DFT results

(Al, F)-codoped HfO<sub>2</sub> in the antipolar Pbca structure (6.25% cation and 3.12% anion substitution, respectively), no applied stress, one SQS realization with cell contents Hf<sub>30</sub>Al<sub>2</sub>O<sub>62</sub>F<sub>2</sub> by r²SCAN (remark: not checked against measurements) -> energy relative to the polar orthorhombic Pca2_1 phase 3.0 meV per formula unit
reaction AlH(NH<sub>2</sub>)⁺(g) → AlH⁺(g) + NH<sub>2</sub>(g) by ωB97M-V//ωB97X-D3(BJ) (remark: not checked against measurements) -> D(0 K) 4.42 eV
H_i in amorphous InGaZnO<sub>4</sub> with a low mass density of 4.75 g/cm³, site mean by HSE06 (remark: a learned potential made the glass; not checked against measurements; in r2SCAN it would probably ionise first at some sites) -> minimum single-hop migration barrier of H among metal sites, q = -1 0.70 eV
the reaction SiH3Cl* → SiH3* + Cl* on Si-terminated NiSi2(111) precovered with 3.3 (EtCp) per nm², 1.54 nm² cell by RPBE//rev-vdW-DF2 (remark: not checked against measurements; the layer rearranges into a lower form than its reference; the layer has a lower arrangement that the search missed; the search may have missed a lower arrangement of the layer) -> ΔE<sub>rxn</sub> (species adsorbed separately) 0.66 eV
amorphous In-Ga-Zn-O (In:Ga:Zn = 2:1:1), O atom (bonded to 1 In, 1 Ga and 2 Zn; to 1 In, 1 Ga and 1 Zn without the defect; 3.39 Å from the defect) at interstitial H (charge -1; as a hydroxyl; nearest metals Ga at 2.3 Å, Zn at 2.5 Å, In at 2.7 Å, In at 2.8 Å and Zn at 2.8 Å) by r²SCAN (remark: not checked against measurements; a learned potential made the glass; it may ionize in a larger cell; metals trap two of the electrons, and in HSE06 such forms are almost never as stable as charge +1; includes a lasting rearrangement of the glass; without the cell's charged background, about 0.2 eV higher per unit of positive charge; with the core hole its sign may differ) -> initial-state contribution to the O 1s binding energy shift from the average over O atoms in the defect-free film 0.05 eV, initial-state contribution to the O 1s binding energy shift, referenced to the same atom with no defect present 0.43 eV
PdAl(210) surface (space group P2<sub>1</sub>3, #198), outer planes as cut: AlPd/Pd/Al/Al at depths of 0.0/0.2/0.3/0.4 Å by optB88-vdW//rev-vdW-DF2 (remark: not checked against measurements) -> γ<sub>surf</sub> 1.58 J m-2
wurtzite-structure GaN containing 12.5 at.% zinc and 4.17 at.% molybdenum relative to total cations, no applied stress, one SQS realization with cell contents Ga<sub>40</sub>Zn<sub>6</sub>Mo<sub>2</sub>N<sub>48</sub> by r2SCAN+rVV10 (remark: not checked against measurements) -> κ<sub>⊥</sub> (static, perpendicular to c, fixed strain) 11.21, ε<sub>zz</sub> (static, z ∥ c) at constant strain 13.22
free-standing (111) slab of polar orthorhombic (Pca21) Hf<sub>0.5</sub>Zr<sub>0.5</sub>O<sub>2</sub> with 5 cation layers, c as the polar axis, Hf and Zr alternating plane by plane, 45 Å² slab cell carrying 1 added F⁻ on its positive face and the same number of added H⁺ on its negative face by r2SCAN+rVV10 (remark: not checked against measurements) -> mean length of the bonds from OH to its 2 coordinating metal ions at the negative polar termination 2.20 Å, mean Bader charge on OH bonded to 2 cations at the negative polar face -0.71 e
cubic BAs (space group F-43m), interstitial Ta by G0W0@r2SCAN + r2SCAN relaxation energies (remark: a lower state may be missing; spin-orbit coupling matters here, and is left out; less sure for a partly filled d or f shell; not converged with the cell's size; not checked against measurements) -> (0/+1) charge transition level above the VBM 1.05 eV, (-1/0) charge transition level above the VBM 1.70 eV
amorphous In-Ga-Zn-O (In:Ga:Zn = 3:1:2), In atom (bonded to 7 O; 3.87 Å from the defect) at an O vacancy (charge +2; the missing O was bonded to 2 In and 2 Zn; nearest metals Zn at 1.9 Å, In at 2.2 Å, In at 2.3 Å, Zn at 2.5 Å and In at 3.6 Å) by r²SCAN (remark: such values missed their lab check, which had only other elements; a learned potential made the glass) -> ¹¹⁵In NMR quadrupolar coupling parameter C_Q -259 MHz, electric-field-gradient (EFG) asymmetry η 0.38
monoclinic HfO2 (space group P21/c), N on O's site next to interstitial H, charge -1, spin 1/2, on the O site with 3 Hf at a mean 2.08 Å, about C1 symmetry, nucleus: Hf with 7 O at 2.02 to 2.26 Å, 3.31 Å from the atom with the most spin by r2SCAN on HSE06 geometries (remark: this charge is never the stable one) -> atomic spin population (Voronoi partitioning) 0.072 electrons
an adlayer of C6H6 on Si-terminated Mo3Si(110), 1.35 nm² cell by r2SCAN+rVV10//rev-vdW-DF2 (remark: not checked against measurements) -> average adsorption energy per adsorbate at a coverage of 0.7 nm⁻² (negative if bound) -0.58 eV, average adsorption energy per adsorbate at a coverage of 1.5 nm⁻² (negative if bound) -0.58 eV, average adsorption energy per adsorbate at a coverage of 2.2 nm⁻² (negative if bound) -0.59 eV, average adsorption energy per adsorbate at a coverage of 3.0 nm⁻² (negative if bound) -0.59 eV